Formula  Space group  Case  Theory  Remark  Result
In3 Ru1  P4₂/mnm, #136  -1% equibiaxial strain in (110)  PET-OMAD-S+D3(BJ) (machine-learned potential)  -  E_strain 2.567 meV/atom; average in-plane stress (tensile positive) -1.953 GPa
Ga4 S5 Se3  P1, #1  -1.2% equibiaxial strain in (001)  DFT-LDA  -  E_strain 1.472 meV/atom; average in-plane stress (tensile positive) -0.904 GPa
coloradoite (HgTe)  -  +1.2% equibiaxial strain in (001)  r2SCAN meta-GGA  -  E_strain 1.053 meV/atom; average in-plane stress (tensile positive) 0.412 GPa
MoO₃-II  P2₁/m, #11  +1.5% uniaxial strain parallel to [001]  r²SCAN+rVV10  -  E_strain 0.308 meV/atom; axial stress under uniaxial loading (tensile positive) 0.430 GPa
NaLiTeO4  I-4  +1.6% uniaxial strain along [110]  DFT (PBEsol)  -  E_strain 0.276 meV/atom; axial stress under uniaxial loading (tensile positive) 0.342 GPa
In1 S3 Sb1  Cmc2₁, #36  +1.2% uniaxial strain parallel to [010]  PBEsol+D3(BJ)  -  E_strain 0.615 meV/atom; axial stress under uniaxial loading (tensile positive) 0.720 GPa
O5 Ta2  Pmmn, #59  -1% equibiaxial strain in (001)  DFT (PBEsol)  -  E_strain 4.278 meV/atom; average in-plane stress (tensile positive) -4.991 GPa
Cd1 Mg2 O4 Zn1  R-3m, #166  +3% uniaxial strain parallel to [0001]  MACE-MPA-0 (machine-learned potential)  -  E_strain 6.668 meV/atom; axial stress under uniaxial loading (tensile positive) 6.704 GPa
S2 Se2 W1 Zr1  P3m1, #156  -0.8% equibiaxial strain in (0001)  GFN1-xTB (tight binding)  doubtful: it relaxed to a cell whose proportions differ from the given one's by over 8%  E_strain 1.413 meV/atom; average in-plane stress (tensile positive) -1.471 GPa
D022 VPt3  I4/mmm  +1.5% uniaxial strain along [110]  PET-OMat-S (machine-learned potential)  -  E_strain 2.784 meV/atom; axial stress under uniaxial loading (tensile positive) 3.823 GPa
1T-SnSe₂  -  +1% uniaxial strain parallel to [0001]  r²SCAN+D3(BJ)  -  E_strain 0.142 meV/atom; axial stress under uniaxial loading (tensile positive) 0.248 GPa
WC-type ZrS  -  +2% equibiaxial strain in (10-10)  HISS  -  E_strain 13.44 meV/atom; average in-plane stress (tensile positive) 6.080 GPa